Simulation summary

## P42/mnm phase of SnO$_2$ in which selenium substitutes for 1.04% of the oxygen atoms (5.7×10²⁰ dopants per cm³), periodic array of neutral dopants, at the undoped r2SCAN lattice, site symmetry m
r2SCAN meta-GGA results
remark: not checked against measurements; another form is close in energy, and other methods may prefer it
lattice strain along c if the cell were freed: 0.217 %
lattice strain perpendicular to c if the cell were freed: 0.381 %
linear lattice strain per dopant density: 5.68 Å³
computed change in the band gap from the dopants' lattice strain alone: -0.109 eV